Simulation summary

At the r2SCAN+rVV10 level, graphene (free-standing) with a divacancy whose 4 rim atoms are N instead of C, plus one Cl atom (landing-site geometry) shows a perpendicular distance to the sheet mid-plane of 2.33 Å, a net atomic charge of Cl from Bader analysis of -0.29 e, a μ_Cl (PAW sphere) of 0.48 μB, a minimum interatomic distance d_min between guest chlorine and the sheet's nitrogen of 2.40 Å, a maximum displacement of the membrane atoms of 0.43 Å and a total magnetic moment of 1 μB.
According to r2SCAN+rVV10, one cobalt atom on an unsupported, defect-free monolayer of 1T-ZrS2 (at its most stable site) has a perpendicular distance from the mid-plane of the sheet of 1.16 Å, a net atomic charge of Co from Bader analysis of 0.37 e, a Hirshfeld-partitioned spin magnetization on Co of 1.24 μB, a net spin moment of 1 μB, a d_min(Co–S) of 2.19 Å and a d_min(Co–Zr) of 2.65 Å.